Computed values

[r2SCAN] Co6MgP4 (space group P-6m2): elastic tensor component C11 = 371 GPa, elastic tensor component C12 = 122 GPa, elastic tensor component C13 = 151 GPa, elastic tensor component C33 = 329 GPa, elastic tensor component C44 = 85.3 GPa
[r2SCAN+U] IrFeBi2O8 (space group Cmmm): elastic tensor component C11 = 315 GPa, elastic tensor component C12 = -1.9 GPa, elastic tensor component C13 = 166 GPa, elastic tensor component C22 = 270 GPa, elastic tensor component C23 = 72.1 GPa, elastic tensor component C33 = 318 GPa
[r2SCAN] KEuSiS4 (space group P21): elastic tensor component C11 = 61.2 GPa, elastic tensor component C12 = 13.7 GPa, elastic tensor component C13 = 11.2 GPa, elastic tensor component C22 = 48.0 GPa, elastic tensor component C23 = 10.1 GPa, elastic tensor component C33 = 35.0 GPa
[r2SCAN+rVV10] ZnBr2 (space group I41/acd): elastic tensor component C11 = 19.3 GPa, elastic tensor component C12 = 7.0 GPa, elastic tensor component C13 = 13.0 GPa, elastic tensor component C33 = 25.3 GPa, elastic tensor component C44 = 14.6 GPa, elastic tensor component C66 = 9.2 GPa
[r2SCAN] V6CrFe (space group Cmmm): elastic tensor component C44 = 102 GPa, elastic tensor component C55 = 43.1 GPa, elastic tensor component C66 = 60.9 GPa
[r2SCAN] Cu3VP4O16 (space group Pm): elastic tensor component C46 = 12.1 GPa
[r2SCAN] InGd3O6 (space group Cmc2_1): elastic tensor component C44 = 44.9 GPa, elastic tensor component C55 = 46.2 GPa, elastic tensor component C66 = 42.6 GPa
[r2SCAN] ScZr2NiIr2Al3 (space group Amm2): elastic tensor component C11 = 177 GPa, elastic tensor component C12 = 135 GPa, elastic tensor component C13 = 152 GPa, elastic tensor component C22 = 225 GPa, elastic tensor component C23 = 99.9 GPa, elastic tensor component C33 = 226 GPa